Computed values

compound	symmetry	system	method	result
Ga2AlBN4	P-42m, tetragonal	In_B center, substituted fraction x = 1/4	r2SCAN	lattice parameter a 4.331 angstrom; unit-cell parameter c 4.331 angstrom; average of the 4 shortest interatomic distances from the doping site 2.118 angstrom; ΔV/V (per-atom volumes) 5.941 %
BaSrF2	R-3m	-	r2SCAN	lattice parameter a 4.449 angstrom; unit-cell parameter c 19.88 angstrom; ρ 3.844 g/cm^3; mean nearest-neighbour distance 2.503 angstrom; minimum atomic pair distance r_min 2.432 angstrom
Cs2TiP2	Ibam, orthorhombic	Nb_Ti center, substituted fraction x = 1/6	HSE06	lattice parameter a 7.775 angstrom; lattice parameter b 14.19 angstrom; unit-cell parameter c 6.460 angstrom; average of the 4 shortest interatomic distances from the doping site 2.407 angstrom; ΔV/V (per-atom volumes) 0.486 %
Co20Al3B6	Fm-3m, cubic	S_B center, substituted fraction x = 1/6	PBEsol	lattice parameter a 10.40 angstrom; average of the 8 shortest interatomic distances from the doping site 2.127 angstrom; ΔV/V (per-atom volumes) 2.127 %
Pd4Au3	C2/m, monoclinic	-	r2SCAN	lattice parameter a 4.882 angstrom; lattice parameter b 19.98 angstrom; unit-cell parameter c 2.823 angstrom; ρ 15.02 g/cm^3; mean nearest-neighbour distance 2.813 angstrom; mean interatomic distance between gold and its 12 nearest neighbouring atoms 2.834 angstrom
FeGa3	P42/mnm, tetragonal	Na_Ga center (3-fold site), substituted fraction x = 1/24	PBEsol	lattice parameter a 6.170 angstrom; unit-cell parameter c 6.599 angstrom; average of the 3 shortest interatomic distances from the doping site 2.689 angstrom; ΔV/V (per-atom volumes) 1.915 %
Ti2WAl	P4/mmm, tetragonal	-	r2SCAN	lattice parameter a 3.250 angstrom; unit-cell parameter c 6.099 angstrom
beta-Ti3Au	Pm-3n, cubic	Mo_Au center, dopant: Mo, 25%	r2SCAN	lattice parameter a 5.087 angstrom; average of the 12 shortest interatomic distances from the doping site 2.808 angstrom; ΔV/V (per-atom volumes) 0.111 %
CaRuRhAs2	I-4m2, tetragonal	-	r2SCAN	lattice parameter a 4.079 angstrom; unit-cell parameter c 11.19 angstrom; ρ 7.029 g/cm^3; mean nearest-neighbour distance 2.590 angstrom; minimum atomic pair distance r_min 2.426 angstrom
CeCo2B2C	I4/mmm, tetragonal	-	r2SCAN	lattice parameter a 3.612 angstrom; unit-cell parameter c 9.971 angstrom; ρ 7.446 g/cm^3; mean nearest-neighbour distance 1.871 angstrom; mean interatomic distance between cobalt and its 4 nearest neighbouring atoms 2.049 angstrom
Cd5HgSe5Te	Cm, monoclinic	Sb_Cd center (site 5 of 5), substituted fraction x = 1/15	r2SCAN	lattice parameter a 16.48 angstrom; lattice parameter b 4.403 angstrom; unit-cell parameter c 10.47 angstrom; average of the 4 shortest interatomic distances from the doping site 2.837 angstrom; ΔV/V (per-atom volumes) 1.811 %
Sn7Si5	Pm, monoclinic	Ga_Si center (site 4 of 5), substituted fraction x = 1/10	r2SCAN	lattice parameter a 7.499 angstrom; lattice parameter b 4.306 angstrom; unit-cell parameter c 10.56 angstrom; average of the 4 shortest interatomic distances from the doping site 2.579 angstrom; ΔV/V (per-atom volumes) 0.348 %
MnPd5As	P4/mmm	Si substituting for As, 1 in 4	r2SCAN	lattice parameter a 3.953 angstrom; unit-cell parameter c 6.914 angstrom; average of the 8 shortest interatomic distances from the doping site 2.444 angstrom; ΔV/V (per-atom volumes) -0.861 %
CoNi	R-3m, rhombohedral	Cu_Co center, dopant: Cu, 12.5%	r2SCAN	lattice parameter a 2.465 angstrom; unit-cell parameter c 24.33 angstrom; average of the 12 shortest interatomic distances from the doping site 2.475 angstrom; ΔV/V (per-atom volumes) 0.592 %
FePt3	P63/mmc, hexagonal	-	r2SCAN	lattice parameter a 5.524 angstrom; unit-cell parameter c 4.458 angstrom
In2AlP3	P3m1, trigonal	Cd_In center (site 3 of 4), substituted fraction x = 1/16	r2SCAN	lattice parameter a 4.063 angstrom; unit-cell parameter c 20.06 angstrom; average of the 4 shortest interatomic distances from the doping site 2.528 angstrom; ΔV/V (per-atom volumes) -0.135 %
CaZr2TeO8	Cmmm	S substituting for O (next to 1 Ca, 1 Te and 1 Zr), 1 in 16	r2SCAN	lattice parameter a 6.812 angstrom; lattice parameter b 6.921 angstrom; unit-cell parameter c 6.710 angstrom; average of the 3 shortest interatomic distances from the doping site 2.525 angstrom; ΔV/V (per-atom volumes) 2.648 %
HfS2	-	P_S center in a sheet, substituted fraction x = 1/24	r2SCAN	lattice parameter a 3.639 angstrom; geometric thickness (center to center of the outermost atoms) 2.970 angstrom; average of the 3 shortest interatomic distances from the doping site 2.549 angstrom; relative variation of the area per atom -0.516 %
Fe4Ir	I4/m, tetragonal	-	PBEsol	lattice parameter a 6.447 angstrom; unit-cell parameter c 2.835 angstrom; ρ 11.71 g/cm^3; mean nearest-neighbour distance 2.459 angstrom; minimum atomic pair distance r_min 2.440 angstrom
Ba2TiRuO6	I4/mmm, tetragonal	Sr_Ba center, substituted fraction x = 1/6	r2SCAN	lattice parameter a 5.634 angstrom; unit-cell parameter c 7.968 angstrom; average of the 12 shortest interatomic distances from the doping site 2.789 angstrom; ΔV/V (per-atom volumes) -0.983 %
Sn2WMoS8	P-6m2, hexagonal	Cl_S center (site 2 of 4), dopant: Cl, 12.5%	r2SCAN+rVV10	lattice parameter a 3.386 angstrom; unit-cell parameter c 24.79 angstrom; average of the 3 shortest interatomic distances from the doping site 2.606 angstrom; ΔV/V (per-atom volumes) 1.506 %
ScGaAl2O6	P-3m1, trigonal	-	r2SCAN	lattice parameter a 3.140 angstrom; unit-cell parameter c 11.66 angstrom
In7P4Sb3	P1	-	r2SCAN	lattice parameter a 4.371 angstrom; lattice parameter b 9.770 angstrom; unit-cell parameter c 10.67 angstrom
HfZrSbAs	P63mc	Ti substituting for Zr, 1 in 8	r2SCAN	lattice parameter a 3.909 angstrom; unit-cell parameter c 13.21 angstrom; average of the 6 shortest interatomic distances from the doping site 2.756 angstrom; ΔV/V (per-atom volumes) -0.815 %